Calculated properties

DFT (PBE) run on trigonal BiLaO6Sc2 (space group P3m1), cell parameters taken from LaYSc2O6 finished: nearest-neighbor distance averaged over all atoms = 2.191 Å, mean Bi-site bond distance (CN = 7) = 2.449 Å
DFT (PBEsol) run on tetragonal AsBa4BiO12Sb2 (space group I4/mmm), uniaxially strained by +2% along [001], zero transverse strain finished: nearest-neighbor distance averaged over all atoms = 2.191 Å, shortest center-to-vertex distance in the Ba coordination polyhedron = 2.958 Å, maximum first-shell bond length around barium = 3.042 Å
DFT (PBEsol) run on trigonal Co2PtSi6 (space group P-3m1), cell parameters taken from Co2NiSi6 finished: nearest-neighbor distance averaged over all atoms = 2.229 Å, mean Pt-site bond distance (CN = 8) = 2.411 Å
DFT (PBEsol) run on cubic TiC (titanium carbide) (space group Fm-3m), cell parameters taken from TiN finished: nearest-neighbor distance averaged over all atoms = 2.102 Å, mean C-site bond distance (CN = 6) = 2.102 Å
DFT (PBE) run on tetragonal Cd3Mn (space group P4/mmm), [100]–[001] shear strain: +1.5% finished: nearest-neighbor distance averaged over all atoms = 2.976 Å, shortest center-to-vertex distance in the Mn coordination polyhedron = 2.976 Å, maximum first-shell bond length around manganese = 3.139 Å
DFT (PBE) run on hexagonal LaRu3Si2 (space group P6/mmm), uniaxially strained by +3% along [0001], zero transverse strain finished: nearest-neighbor distance averaged over all atoms = 2.615 Å, shortest center-to-vertex distance in the Si coordination polyhedron = 2.481 Å, maximum first-shell bond length around silicon = 2.481 Å
DFT (PBEsol) run on tetragonal AgCuSc2 (space group P4mm), cell parameters taken from Ti2AgCu finished: nearest-neighbor distance averaged over all atoms = 2.631 Å, mean Sc-site bond distance (CN = 14) = 2.921 Å
DFT (PBE) run on cubic GaN4Y3 (space group P-43m), cell parameters taken from Y3ScN4 finished: nearest-neighbor distance averaged over all atoms = 2.177 Å, mean Ga-site bond distance (CN = 4) = 2.108 Å
r2SCAN meta-GGA run on monoclinic Si12TiV4Zr (space group P2), [100]–[010] shear strain: +0.75% finished: nearest-neighbor distance averaged over all atoms = 2.494 Å, shortest center-to-vertex distance in the V coordination polyhedron = 2.469 Å, maximum first-shell bond length around vanadium = 2.768 Å
PBE+D3(BJ) run on trigonal S4SnTi (space group P3m1), uniaxially strained by -2.25% along [11-20], zero transverse strain finished: nearest-neighbor distance averaged over all atoms = 2.480 Å, shortest center-to-vertex distance in the Sn coordination polyhedron = 2.529 Å, maximum first-shell bond length around tin = 2.546 Å
DFT (PBEsol) run on monoclinic Al2GaN4Y (space group C2/m), cell parameters taken from YScAl2N4 finished: nearest-neighbor distance averaged over all atoms = 2.067 Å, mean Ga-site bond distance (CN = 6) = 2.203 Å
DFT (PBE) run on SnPtS2Se2, sheet, +1.2% biaxial strain in its plane finished: nearest-neighbor distance averaged over all atoms = 2.498 Å, thickness d from the bottommost to the topmost atom = 2.879 Å, shortest center-to-vertex distance in the Se coordination polyhedron = 2.522 Å, maximum first-shell bond length around selenium = 2.726 Å